First-principles data

Formula & Symmetry & Case & Theory & Remark & Result \\
\hline
Pd$_{2}$CuAs & Fm$\bar{3}$m, No. 225 & neutral Pd-on-As antisite defect (PdAs), calculated in a cell of 32 atoms & DFT-r2SCAN & - & mean density of states in a window of roughly ±0.4 eV centred on E$_{F}$ 0.486 states/eV per atom \\
SrZn$_{3}$Ga$_{9}$ & P$\bar{1}$, No. 2 & neutral missing Ga atom (VGa) (12-fold site), calculated in a cell of 26 atoms & DFT-r2SCAN & doubtful: a label or description may not fit the structure that was computed & mean density of states in a window of roughly ±0.4 eV centred on E$_{F}$ 0.341 states/eV per atom \\
Rh$_{2}$Cu$_{2}$Zn$_{3}$ & R$\bar{3}$m, No. 166 & - & HSE03 & - & mean density of states in a window of roughly ±0.4 eV centred on E$_{F}$ 0.364 states/eV per atom; shear modulus (VRH average) 43.56 GPa; Young's modulus (Voigt–Reuss–Hill average) 118.7 GPa; elastic stiffness coefficient c$_{11}$ 249.7 GPa; elastic stiffness coefficient c$_{12}$ 107.3 GPa; elastic stiffness coefficient c$_{13}$ 88.01 GPa \\
La$_{2}$Au$_{3}$GaAl$_{4}$ & P$\bar{4}$m2, No. 115 & - & DFT-PBEsol & - & mean density of states in a window of roughly ±0.4 eV centred on E$_{F}$ 0.437 states/eV per atom \\
La$_{2}$Ir$_{4}$ZnGe$_{3}$ & P$\bar{4}$m2, No. 115 & neutral H at an interstitial site (H$_{i}$), calculated in a cell of 30 atoms & vdW-DF-C09 & - & mean density of states in a window of roughly ±0.4 eV centred on E$_{F}$ 0.524 states/eV per atom \\
La2YRh4Sb3 & P-4m2 & neutral Rh interstitial, 30-atom cell & optPBE-vdW & - & mean density of states in a window of roughly ±0.4 eV centred on E$_{F}$ 0.680 states/eV per atom \\
TiCu$_{3}$ & P6$_{3}$/mmc, No. 194 & substitutional Li impurity at the Cu site (LiCu), 1-in-18 replacement & DFT-PBEsol & - & mean density of states in a window of roughly ±0.4 eV centred on E$_{F}$ 0.885 states/eV per atom \\
Co$_{3}$Ag$_{2}$Cu$_{3}$ & Cm, No. 8 & neutral Co-on-Ag antisite defect (CoAg) (site 2 of 2), calculated in a cell of 24 atoms & DFT-PBEsol & - & mean density of states in a window of roughly ±0.4 eV centred on E$_{F}$ 1.035 states/eV per atom; DOS spin polarization near E$_{F}$ -67.82 %; total spin magnetic moment of the cell 16.92 μ_B; largest atomic spin magnetic moment 1.721 μ_B \\
La$_{2}$Ni$_{2}$Ga & C2/c, No. 15 & substitutional Cd impurity at the Ga site (CdGa), 1-in-6 replacement & DFT-PBEsol & - & mean density of states in a window of roughly ±0.4 eV centred on E$_{F}$ 0.760 states/eV per atom \\
Ta6WC7 & P-1 & neutral B interstitial, 42-atom cell & optPBE-vdW & - & mean density of states in a window of roughly ±0.4 eV centred on E$_{F}$ 0.326 states/eV per atom \\
Sr2ZnAl3 & Cm & Ca substituting for Sr (site 2 of 2), 1 in 8 & WC & - & mean density of states in a window of roughly ±0.4 eV centred on E$_{F}$ 0.445 states/eV per atom \\
TiMo$_{3}$S$_{6}$Se$_{2}$ & Pmm2, No. 25 & neutral missing S atom (VS) (next to 2 Mo and 1 Ti), calculated in a cell of 24 atoms & DFT-r2SCAN & - & mean density of states in a window of roughly ±0.4 eV centred on E$_{F}$ 0.215 states/eV per atom \\
Cu2HgSnS2Te2 & C2 & Zn substituting for Cu, 1 in 8 & DFT-PBEsol & - & mean density of states in a window of roughly ±0.4 eV centred on E$_{F}$ 0.223 states/eV per atom \\
Sn$_{5}$TeSe$_{5}$ & P$\bar{1}$, No. 2 & - & optB88-vdW & - & mean density of states in a window of roughly ±0.4 eV centred on E$_{F}$ 0.443 states/eV per atom \\
La$_{12}$In$_{3}$Al & P4/mmm, No. 123 & neutral missing In atom (VIn) (site 2 of 2), calculated in a cell of 32 atoms & DFT-r2SCAN & - & mean density of states in a window of roughly ±0.4 eV centred on E$_{F}$ 1.282 states/eV per atom \\
Y2Zn4GaAl3 & P-4m2 & Sn substituting for Ga, 1 in 4 & DFT-r2SCAN & - & mean density of states in a window of roughly ±0.4 eV centred on E$_{F}$ 0.215 states/eV per atom \\
Yb$_{4}$Rh$_{7}$Ge$_{6}$ & Im$\bar{3}$m, No. 229 & - & DFT-PBEsol & doubtful & mean density of states in a window of roughly ±0.4 eV centred on E$_{F}$ 3.194 states/eV per atom \\
Zr4ZnO2 & P21/m & neutral Zr vacancy (3-fold site), 28-atom cell & r2SCAN+SOC & - & mean density of states in a window of roughly ±0.4 eV centred on E$_{F}$ 0.450 states/eV per atom \\
Y6MgZn3Ga2 & Cm & - & DFT-HSE06 & - & mean density of states in a window of roughly ±0.4 eV centred on E$_{F}$ 0.543 states/eV per atom; ΔH$_{mix}$ relative to Y$_{3}$Zn$_{2}$Ga (P$\bar{3}$m1) and Y$_{3}$Mg$_{2}$Ga (P$\bar{3}$m1) -4.905 meV atom⁻¹ \\
δ-tungsten monocarbide & - & substitutional Pb impurity at the W site (PbW), 1-in-18 replacement & DFT-HSE06 & - & mean density of states in a window of roughly ±0.4 eV centred on E$_{F}$ 0.145 states/eV per atom \\
Ti2CoAl2 & I4mm & - & DFT-PBEsol & - & mean density of states in a window of roughly ±0.4 eV centred on E$_{F}$ 0.816 states/eV per atom \\
Ru5Rh2Al7 & P2/m & Si substituting for Al (site 3 of 4), 1 in 14 & DFT-r2SCAN & - & mean density of states in a window of roughly ±0.4 eV centred on E$_{F}$ 0.516 states/eV per atom \\
Pd$_{2}$Ag$_{5}$ & C2/m, No. 12 & - & r2SCAN+SOC & - & mean density of states in a window of roughly ±0.4 eV centred on E$_{F}$ 0.265 states/eV per atom \\
BaLa$_{3}$Te$_{4}$ & Cmmm, No. 65 & - & DFT-PBEsol & - & mean density of states in a window of roughly ±0.4 eV centred on E$_{F}$ 0.604 states/eV per atom \\